Calculated properties

SnMgCs2Te4 (I-42m, #121) / Boltzmann equation in r2SCAN+rVV10 / r2SCAN BTE coherent share of κ_lat at 300 K: 6.20 % / max/min LTC anisotropy at 300 K (DFT-r2SCAN + BTE): 1.96 / smallest principal value of the lattice thermal conductivity tensor at 300 K from the Boltzmann transport equation with r²SCAN: 0.77 W/mK / mean fractional phonon linewidth at T = 300 K from r²SCAN Boltzmann transport calculations: 2.04 % / direction-averaged lattice thermal conductivity κ_L at 300 K from dispersion-corrected r2SCAN: 1 W/mK
SnRb2O2 (P212121, #19) / HSEsol / static dielectric constant ε_0: 9.0